Task: estimate the r2SCAN meta-GGA result for the Ca-Pd-Bi compound CaPd3Bi2 (C2/m).
Answer: L* value 75, a* 2, colour coordinate b* 1 and chroma (C*_ab) 2

Task: estimate the r2SCAN meta-GGA result for the Hf-Pd-Ga compound Hf6Pd7Ga16 (Fm-3m).
Answer: L* value 80, a* -2, colour coordinate b* 1 and chroma (C*_ab) 2